When PtNi3SiGe3 (Pm, No. 6) (-2.4% biaxial strain parallel to (001), zero out-of-plane strain) is calculated with PBEsol, the average nearest-neighbor distance ⟨d_NN⟩ is 2.315 angstrom, the shortest Ge–X distance (X in the first shell) is 2.268 angstrom and the longest Ge–neighbour distance in the first coordination sphere is 2.719 angstrom.
We ran PBE on Cs2LaYZn2Te6 (C2/m) (+2% uniaxial strain along [001], other dimensions held) and found that its average nearest-neighbor distance ⟨d_NN⟩ is 2.984 angstrom, its shortest Zn–X distance (X in the first shell) is 2.672 angstrom and its longest Zn–neighbour distance in the first coordination sphere is 2.789 angstrom.
When Ca2PI (R-3m) (+2.4% uniaxial strain along [11-20], other dimensions held) is calculated with PBE, the average nearest-neighbor distance ⟨d_NN⟩ is 2.999 angstrom, the shortest Ca–X distance (X in the first shell) is 2.862 angstrom and the longest Ca–neighbour distance in the first coordination sphere is 2.891 angstrom.
We ran PBE on SnSi4C5 (R3m) (+1% biaxial strain in the (0001) plane, other dimensions held) and found that its average nearest-neighbor distance ⟨d_NN⟩ is 1.918 angstrom, its shortest Si–X distance (X in the first shell) is 1.857 angstrom and its longest Si–neighbour distance in the first coordination sphere is 1.963 angstrom.
When ordered ZnGa0.5Al1.5O4 (R-3m, No. 166) (using the Zn2InAl3O8 cell parameters) is calculated with PBEsol, the average nearest-neighbor distance ⟨d_NN⟩ is 1.963 angstrom and the avg. NN distance at the Ga site (6 neighbors) is 2.024 angstrom.
When SrInGe (Pnma) (on the lattice of SrInSn) is calculated with PBEsol, the average nearest-neighbor distance ⟨d_NN⟩ is 3.062 angstrom and the avg. NN distance at the Ge site (9 neighbors) is 3.260 angstrom.
We ran PBEsol on Zr3P2S3 (P-62m, No. 189) (uniaxially strained by -1.5% along [0001], zero transverse strain) and found that its average nearest-neighbor distance ⟨d_NN⟩ is 2.547 angstrom, its shortest Zr–X distance (X in the first shell) is 2.472 angstrom and its longest Zr–neighbour distance in the first coordination sphere is 2.773 angstrom.
When SiC7 (P-43m, No. 215) (+2% biaxial strain parallel to (001), zero out-of-plane strain) is calculated with PBE, the average nearest-neighbor distance ⟨d_NN⟩ is 1.654 angstrom, the shortest Si–X distance (X in the first shell) is 1.784 angstrom and the longest Si–neighbour distance in the first coordination sphere is 1.784 angstrom.